Calculated properties

We ran r²SCAN + spin-orbit coupling on HfGa₂ (I4₁/amd, tetragonal) (remark: The undoped crystal's own electrons and holes change the coefficient by 10 μV/K or more up to 10²¹ per cm³ at 300 K, up to 10²¹ at 600 K and up to 10²¹ at 900 K, and the second set's often at heavier doping and lower temperature too. Those values hang on the overlap, and on giving electrons and holes the same relaxation time. HSE06 gives these bands no gap) and found that its undoped Seebeck coefficient (a, 300 K) is 5 μV/K, its undoped Seebeck coefficient (c, 300 K) is 0 μV/K and its undoped Seebeck coefficient (c, 600 K) is 0 μV/K.

When SmIr3B2 (P6/mmm) is calculated with HSE, the undoped Seebeck coefficient (a, 300 K) is -2 μV/K, the undoped Seebeck coefficient (a, 600 K) is -5 μV/K, the undoped Seebeck coefficient (a, 900 K) is -8 μV/K, the undoped Seebeck coefficient (c, 300 K) is -8 μV/K, the undoped Seebeck coefficient (c, 600 K) is -14 μV/K and the undoped Seebeck coefficient (c, 900 K) is -21 μV/K.

We ran r²SCAN + spin-orbit coupling on Y₃CuSiS₇ (P6₃, hexagonal) and found that its undoped Seebeck coefficient (900 K) is -786 μV/K.

We ran HSE06 + spin-orbit coupling on Bi₂MgTe₄ (R-3m, rhombohedral) and found that its undoped Seebeck coefficient (c, 300 K) is -16 μV/K and its undoped Seebeck coefficient (c, 600 K) is -16 μV/K.

We ran HSE06 + spin-orbit coupling on TlScS₂ (P6₃/mmc, hexagonal) and found that its undoped Seebeck coefficient (a, 600 K) is 60 μV/K and its undoped Seebeck coefficient (c, 600 K) is 969 μV/K.

We ran HSE06 + spin-orbit coupling on Sr3SbN (P63/mmc) and found that its undoped Seebeck coefficient (900 K) is 62 μV/K.

When BiScTe₃ (R3m, rhombohedral) is calculated with HSE06 + spin-orbit coupling, the undoped Seebeck coefficient (300 K) is -5 μV/K and the undoped Seebeck coefficient (600 K) is 4 μV/K.

We ran HSE06 + spin-orbit coupling on MoAl5 (P6322) and found that its undoped Seebeck coefficient (a, 300 K) is 5 μV/K and its undoped Seebeck coefficient (c, 900 K) is -5 μV/K.

When ordered HgSe₀.₂S₀.₈ (P3m1, trigonal) is calculated with r²SCAN + spin-orbit coupling (remark: The undoped crystal's own electrons and holes change the coefficient by 10 μV/K or more up to 10¹⁹ per cm³ at 300 K, up to 10²⁰ at 600 K and up to 10²⁰ at 900 K, and the second set's often at heavier doping and lower temperature too. Those values, of which some even have their sign reversed, hang on the gap, and on giving electrons and holes the same relaxation time. r2SCAN can close a real gap), the undoped Seebeck coefficient (c, 300 K) is -108 μV/K, the undoped Seebeck coefficient (c, 600 K) is -126 μV/K and the undoped Seebeck coefficient (c, 900 K) is -129 μV/K.

When In₂Te₂S (C2/m, monoclinic) is calculated with r²SCAN + spin-orbit coupling, the undoped Seebeck coefficient (600 K) is -549 μV/K.

When α-NaSbS₂ is calculated with r²SCAN + spin-orbit coupling, the undoped Seebeck coefficient (600 K) is -37 μV/K.

When Ag3VSe3S (R3m) is calculated with HSE06 + spin-orbit coupling (remark: The electrons are so heavy that they may hop rather than move in bands, which the calculation assumes), the undoped Seebeck coefficient (900 K) is 769 μV/K.

When BiGaS₃ (Ama2, orthorhombic) is calculated with HSE06 + spin-orbit coupling, the undoped Seebeck coefficient (900 K) is -364 μV/K.

We ran HSE06 + spin-orbit coupling on BaCaMgBi₂ (Cmc2₁, orthorhombic) and found that its undoped Seebeck coefficient (600 K) is 7 μV/K and its undoped Seebeck coefficient (900 K) is -10 μV/K.

When trigonal GeSb₄Te₇ is calculated with r²SCAN + spin-orbit coupling (remark: The undoped crystal's own electrons and holes change the coefficient by 10 μV/K or more up to 10¹⁸ per cm³ at 300 K, up to 10¹⁹ at 600 K and up to 10²⁰ at 900 K, and the second set's often at heavier doping and lower temperature too. Those values hang on the gap, and on giving electrons and holes the same relaxation time. r2SCAN usually makes a gap too narrow. HSE06 gives these bands a gap of 0.10 eV), the undoped Seebeck coefficient (300 K) is 22 μV/K and the undoped Seebeck coefficient (600 K) is 64 μV/K.

When TiSe₅ (Cmcm, orthorhombic) is calculated with r²SCAN + spin-orbit coupling (remark: The undoped crystal's own electrons and holes change the coefficient by 10 μV/K or more up to 10¹⁹ per cm³ at 300 K, up to 10¹⁹ at 600 K and up to 10²⁰ at 900 K, and the second set's often at heavier doping and lower temperature too. Those values, of which some even have their sign reversed, hang on the gap, and on giving electrons and holes the same relaxation time. r2SCAN usually makes a gap too narrow), the undoped Seebeck coefficient (b, 300 K) is 52 μV/K.

When SrYCuTe2S (Cmcm) is calculated with r²SCAN + spin-orbit coupling (remark: The undoped crystal's own electrons and holes change the coefficient by 10 μV/K or more up to 10¹⁸ per cm³ at 900 K, and the second set's often at heavier doping and lower temperature too. Those values hang on the gap, and on giving electrons and holes the same relaxation time. r2SCAN usually makes a gap too narrow. HSE06 gives these bands a gap of 1.04 eV), the undoped Seebeck coefficient (a, 300 K) is 47 μV/K and the undoped Seebeck coefficient (b, 300 K) is 36 μV/K.

When CaGe₂ (P-3m1, trigonal) is calculated with r²SCAN + spin-orbit coupling (remark: The undoped crystal's own electrons and holes change the coefficient by 10 μV/K or more up to 10²⁰ per cm³ at 300 K, up to 10²⁰ at 600 K and up to 10²⁰ at 900 K, and the second set's often at heavier doping and lower temperature too. Those values, of which some even have their sign reversed, hang on the overlap, and on giving electrons and holes the same relaxation time. r2SCAN can close a real gap. HSE06 gives these bands no gap), the undoped Seebeck coefficient (c, 300 K) is -25 μV/K, the undoped Seebeck coefficient (c, 600 K) is -28 μV/K and the undoped Seebeck coefficient (c, 900 K) is -13 μV/K.

We ran HSE06 + spin-orbit coupling on SnSiP₃ (Pnma, orthorhombic) and found that its undoped Seebeck coefficient (b, 900 K) is -9 μV/K.

When La₂Ti₂O₅S₂ (I4/mmm, tetragonal) is calculated with HSE06 + spin-orbit coupling, the undoped Seebeck coefficient (900 K) is -126 μV/K.

When LiTaO₂ (P6₃/mmc, hexagonal) is calculated with r²SCAN + spin-orbit coupling, the undoped Seebeck coefficient (a, 900 K) is 517 μV/K.

We ran HSE06 + spin-orbit coupling on Ag3VO4 (C2/c) and found that its undoped Seebeck coefficient (900 K) is -158 μV/K.

We ran HSE06 + spin-orbit coupling on TiGeTe₆ (C2/m, monoclinic) and found that its undoped Seebeck coefficient (second, 600 K) is -78 μV/K and its undoped Seebeck coefficient (second, 900 K) is -23 μV/K.

We ran HSE06 + spin-orbit coupling on YIrGe₂ (Immm, orthorhombic) and found that its undoped Seebeck coefficient (c, 900 K) is -26 μV/K.